Calculations on AlTi2Hf(041) surface [Cmcm] with r2SCAN yield a surface energy γ of 1.97 J/m2.
With r2SCAN, we obtain for ReSm3O8(100) surface [P21/c] a surface energy γ of 0.78 J/m2.
Calculations on the (001) surface of Ca5Y4Ge10 [Pm] with r2SCAN yield a surface energy γ of 0.53 J/m2.
With r²SCAN+U+rVV10, we obtain for a (211)-oriented surface of Cu2O (cuprous oxide) [Pn-3m] (remark: may be polar) a surface energy γ of 1.33 J/m2.
Calculations on AlY3O6(11-23) surface [R-3] with r2SCAN yield a surface energy γ of 1.33 J/m2.
Calculations on Zn26PbTe27(110) surface [F-43m] with r²SCAN+rVV10 yield a surface energy γ of 0.38 J/m2.
Calculations on Ga3Cu3Ir7Ti7Li3Sb4(0001) surface [R3] with r2SCAN (remark: may be polar) yield a surface energy γ of 1.59 J/m2.
With r2SCAN, we obtain for Ta2Hf2O9(310) surface [Ima2] a surface energy γ of 1.66 J/m2.
With r2SCAN, we obtain for InP2O2N3(001) surface [Cm] (remark: perhaps lowered by a distortion) a surface energy γ of 1.67 J/m2.
Calculations on In23MnAs8Se23Br(021) surface [Cm] with r²SCAN+rVV10 (remark: perhaps lowered by a distortion) yield a surface energy γ of 0.62 J/m2.
With r2SCAN, we obtain for Sn2NaI4Br(010) surface [Cmcm] a surface energy γ of 0.08 J/m2.
Calculations on MoAlZnO4(101) surface [P-4m2] with r2SCAN (remark: may be polar) yield a surface energy γ of 2.11 J/m2.
With r2SCAN, we obtain for NdP2(111) surface [P21/c] a surface energy γ of 0.82 J/m2.
With r2SCAN, we obtain for In4Ti9C6(0001) surface [R-3m] a surface energy γ of 0.45 J/m2.
Calculations on ScHf2Ge4VSe12(110) surface [C2] with r²SCAN+rVV10 (remark: perhaps lowered by a distortion) yield a surface energy γ of 0.36 J/m2.
Calculations on Bi4Rh(113) surface [Fddd] with r²SCAN+rVV10 yield a surface energy γ of 0.48 J/m2.
Calculations on RuSO4(221) surface [Cmcm] with r2SCAN (remark: may be polar) yield a surface energy γ of 0.49 J/m2.
Calculations on the (021) surface of Cu3NiO6 [Cmmm] with r2SCAN yield a surface energy γ of 1.18 J/m2.
Calculations on a (10-11)-oriented surface of MoB4 (molybdenum tetraboride) [R-3m] with r²SCAN+rVV10 yield a surface energy γ of 2.74 J/m2.
With r2SCAN, we obtain for Cu3Ba4NaS4F4(102) surface [P-42m] a surface energy γ of 0.48 J/m2.
With r²SCAN+rVV10, we obtain for the (101) surface of Ag2MgGeTe4 [I-42m] a surface energy γ of 0.41 J/m2.
With r2SCAN, we obtain for BeMg9(001) surface [Pmmn] a surface energy γ of 0.71 J/m2.
Calculations on the (011) surface of Ca7Mn8Si17O48 [P1] with r²SCAN+U (remark: perhaps lowered by a distortion) yield a surface energy γ of 0.92 J/m2.
Calculations on ZnFe5B2(112) surface [I4/mcm] with r2SCAN yield a surface energy γ of 2.26 J/m2.
Calculations on Cu2Ti2P3(0001) surface [P63/mmc] with r2SCAN yield a surface energy γ of 1.02 J/m2.
Calculations on the (10-14) surface of ScNi3Cu2 [R3m] (no spin) with r2SCAN yield a surface energy γ of 2.06 J/m2.
Calculations on 3R-copper aluminum oxide(01-12) surface with r²SCAN+U yield a surface energy γ of 1.09 J/m2.
With r2SCAN, we obtain for the (01-13) surface of YThBeAl2Si3 [P3m1] a surface energy γ of 1.10 J/m2.
With r2SCAN, we obtain for ZrGa5ZnN7(101) surface [P21] a surface energy γ of 1.68 J/m2.
Calculations on the (112) surface of Mn2FeN3 [I4/mmm] with r2SCAN yield a surface energy γ of 1.26 J/m2.
With r2SCAN, we obtain for Ru3Ta(211) surface [Pm-3m] a surface energy γ of 2.91 J/m2.
Calculations on Lu8O11(011) surface [Cc] with r2SCAN yield a surface energy γ of 1.10 J/m2.